{"compound": "InLa₄Te₃", "space_group": "#139", "method": "r2SCAN+rVV10", "crystallographic density Dx [g cm⁻³]": 6.40, "decomposition energy ΔEd (compound minus competing phases) [meV/atom]": -9, "E_coh per atom [eV per atom]": 4.94, "DOS at the Fermi level [per eV per atom]": 0.37}
{"compound": "Sr2V5O9", "space_group": "P4/mmm", "method": "DFT (r2SCAN)", "crystallographic density Dx [g cm⁻³]": 5.50, "decomposition energy ΔEd (compound minus competing phases) [meV/atom]": 2, "E_coh per atom [eV per atom]": 6.04, "DOS at the Fermi level [per eV per atom]": 0.32}
{"compound": "SnCaLi₂O₄", "space_group": "#121", "method": "DFT (r2SCAN)", "crystallographic density Dx [g cm⁻³]": 4.16, "decomposition energy ΔEd (compound minus competing phases) [meV/atom]": 74, "E_coh per atom [eV per atom]": 4.76}
{"compound": "Nb₁₄ZnLi₁₄O₄₂", "space_group": "#146", "system": "NM calculation", "method": "DFT (r2SCAN)", "crystallographic density Dx [g cm⁻³]": 4.53, "E_coh per atom [eV per atom]": 5.99}
{"compound": "In₃CuP₂S₂", "space_group": "#115", "method": "DFT (r2SCAN)", "crystallographic density Dx [g cm⁻³]": 4.73, "decomposition energy ΔEd (compound minus competing phases) [meV/atom]": 15, "E_coh per atom [eV per atom]": 3.46}
{"compound": "Li5Nb7S14", "space_group": "C2/c", "method": "DFT (r2SCAN)", "crystallographic density Dx [g cm⁻³]": 4.25, "decomposition energy ΔEd (compound minus competing phases) [meV/atom]": -2, "E_coh per atom [eV per atom]": 5.09, "DOS at the Fermi level [per eV per atom]": 0.28}
{"compound": "Co2Ir", "space_group": "Cm", "method": "DFT (r2SCAN)", "crystallographic density Dx [g cm⁻³]": 14.10, "E_coh per atom [eV per atom]": 5.47, "DOS at the Fermi level [per eV per atom]": 0.78}
{"compound": "Sm3NiSi2", "space_group": "Pnma", "method": "DFT (r2SCAN)", "crystallographic density Dx [g cm⁻³]": 6.73, "decomposition energy ΔEd (compound minus competing phases) [meV/atom]": -37, "DOS at the Fermi level [per eV per atom]": 0.40}
{"compound": "BiAlTeCl4", "space_group": "I-4", "method": "DFT (r2SCAN)", "crystallographic density Dx [g cm⁻³]": 3.76, "decomposition energy ΔEd (compound minus competing phases) [meV/atom]": -10, "E_coh per atom [eV per atom]": 3.22}
{"compound": "IrNiO₄", "space_group": "#13", "method": "DFT (r2SCAN)", "crystallographic density Dx [g cm⁻³]": 8.76, "E_coh per atom [eV per atom]": 4.77, "DOS at the Fermi level [per eV per atom]": 0.22}
{"compound": "In₂₄CuSi₁₁S₃₆", "space_group": "#1", "method": "r2SCAN+rVV10", "crystallographic density Dx [g cm⁻³]": 3.97, "decomposition energy ΔEd (compound minus competing phases) [meV/atom]": 104, "E_coh per atom [eV per atom]": 3.77}
{"compound": "TiZr₃O₈", "space_group": "#42", "method": "DFT (r2SCAN)", "crystallographic density Dx [g cm⁻³]": 5.62, "E_coh per atom [eV per atom]": 7.32}
{"compound": "ZnIn2SnSb4", "space_group": "I-42m", "method": "r2SCAN+rVV10", "crystallographic density Dx [g cm⁻³]": 5.69, "decomposition energy ΔEd (compound minus competing phases) [meV/atom]": 5, "E_coh per atom [eV per atom]": 2.84}
{"compound": "RuMnGe", "space_group": "#189", "method": "DFT (r2SCAN)", "crystallographic density Dx [g cm⁻³]": 8.78, "decomposition energy ΔEd (compound minus competing phases) [meV/atom]": -28, "E_coh per atom [eV per atom]": 4.79, "DOS at the Fermi level [per eV per atom]": 0.33}
{"compound": "Co₄Fe₃", "space_group": "#139", "method": "DFT (r2SCAN)", "crystallographic density Dx [g cm⁻³]": 8.46, "decomposition energy ΔEd (compound minus competing phases) [meV/atom]": -1, "E_coh per atom [eV per atom]": 4.88, "DOS at the Fermi level [per eV per atom]": 0.36}
{"compound": "Pd3CuZn4", "space_group": "P4/mmm", "method": "DFT (r2SCAN)", "crystallographic density Dx [g cm⁻³]": 9.81, "decomposition energy ΔEd (compound minus competing phases) [meV/atom]": 20, "E_coh per atom [eV per atom]": 3.21, "DOS at the Fermi level [per eV per atom]": 0.28}
{"compound": "Pt₂La₃Si₃", "space_group": "#63", "method": "DFT (r2SCAN)", "crystallographic density Dx [g cm⁻³]": 7.93, "decomposition energy ΔEd (compound minus competing phases) [meV/atom]": 20, "E_coh per atom [eV per atom]": 5.77, "DOS at the Fermi level [per eV per atom]": 0.37}
{"compound": "Hf₂YN₃", "space_group": "#164", "method": "DFT-PBEsol", "crystallographic density Dx [g cm⁻³]": 11.08, "decomposition energy ΔEd (compound minus competing phases) [meV/atom]": 8, "DOS at the Fermi level [per eV per atom]": 0.25}
{"compound": "AlTa₇", "space_group": "#229", "method": "DFT (r2SCAN)", "crystallographic density Dx [g cm⁻³]": 15.17, "decomposition energy ΔEd (compound minus competing phases) [meV/atom]": 56, "E_coh per atom [eV per atom]": 7.48, "DOS at the Fermi level [per eV per atom]": 0.96}
{"compound": "Sn₂BF₇", "space_group": "#14", "method": "r2SCAN+rVV10", "crystallographic density Dx [g cm⁻³]": 4.30, "decomposition energy ΔEd (compound minus competing phases) [meV/atom]": 8, "E_coh per atom [eV per atom]": 4.67}
{"compound": "RuMo₂B₂", "space_group": "#58", "method": "DFT (r2SCAN)", "crystallographic density Dx [g cm⁻³]": 9.48, "decomposition energy ΔEd (compound minus competing phases) [meV/atom]": 15, "E_coh per atom [eV per atom]": 6.38, "DOS at the Fermi level [per eV per atom]": 0.64}
{"compound": "VO2(B)", "space_group": "C2/m", "method": "r2SCAN+U+rVV10", "crystallographic density Dx [g cm⁻³]": 4.07, "decomposition energy ΔEd (compound minus competing phases) [meV/atom]": 27, "DOS at the Fermi level [per eV per atom]": 0.25, "experiment": "density 4.05 g/cm³ (VO2(B))"}
{"compound": "Al₆Mg₄O₁₂Se", "space_group": "#217", "method": "DFT (r2SCAN)", "crystallographic density Dx [g cm⁻³]": 2.77, "decomposition energy ΔEd (compound minus competing phases) [meV/atom]": 36, "E_coh per atom [eV per atom]": 5.89}
{"compound": "yttrium hexacyanocobaltate", "space_group": "#194", "method": "DFT (r2SCAN)", "crystallographic density Dx [g cm⁻³]": 1.63, "decomposition energy ΔEd (compound minus competing phases) [meV/atom]": 235, "E_coh per atom [eV per atom]": 6.08}
{"compound": "MnTi16Sn3O40", "space_group": "P1", "method": "DFT (r2SCAN)", "crystallographic density Dx [g cm⁻³]": 4.73, "decomposition energy ΔEd (compound minus competing phases) [meV/atom]": 30, "E_coh per atom [eV per atom]": 6.37}
{"compound": "Cu₂Ir", "space_group": "#164", "method": "DFT (r2SCAN)", "crystallographic density Dx [g cm⁻³]": 13.99, "decomposition energy ΔEd (compound minus competing phases) [meV/atom]": 54, "E_coh per atom [eV per atom]": 4.90, "DOS at the Fermi level [per eV per atom]": 0.65}
{"compound": "AgLa₅Te₄", "space_group": "#12", "method": "DFT (r2SCAN)", "crystallographic density Dx [g cm⁻³]": 6.46, "decomposition energy ΔEd (compound minus competing phases) [meV/atom]": 24, "E_coh per atom [eV per atom]": 4.66, "DOS at the Fermi level [per eV per atom]": 0.73}
{"compound": "NiMg₂La", "space_group": "#63", "method": "DFT (r2SCAN)", "crystallographic density Dx [g cm⁻³]": 4.58, "decomposition energy ΔEd (compound minus competing phases) [meV/atom]": -14, "E_coh per atom [eV per atom]": 3.21, "DOS at the Fermi level [per eV per atom]": 0.61}
{"compound": "SnNi₃₁Mo₁₆", "space_group": "#42", "method": "DFT (r2SCAN)", "crystallographic density Dx [g cm⁻³]": 9.82, "decomposition energy ΔEd (compound minus competing phases) [meV/atom]": 42, "E_coh per atom [eV per atom]": 4.96, "DOS at the Fermi level [per eV per atom]": 0.69}
{"compound": "TaCuSi", "space_group": "Pnma", "method": "DFT (r2SCAN)", "crystallographic density Dx [g cm⁻³]": 10.96, "decomposition energy ΔEd (compound minus competing phases) [meV/atom]": 15, "E_coh per atom [eV per atom]": 5.93, "DOS at the Fermi level [per eV per atom]": 0.09}
{"compound": "NaTa3N5", "space_group": "Cmcm", "method": "DFT (r2SCAN)", "crystallographic density Dx [g cm⁻³]": 9.98, "decomposition energy ΔEd (compound minus competing phases) [meV/atom]": 40, "E_coh per atom [eV per atom]": 6.58, "DOS at the Fermi level [per eV per atom]": 0.26}
{"compound": "Mn₂NdSi₂", "space_group": "#139", "method": "DFT (r2SCAN)", "crystallographic density Dx [g cm⁻³]": 5.78, "decomposition energy ΔEd (compound minus competing phases) [meV/atom]": -84, "DOS at the Fermi level [per eV per atom]": 0.63}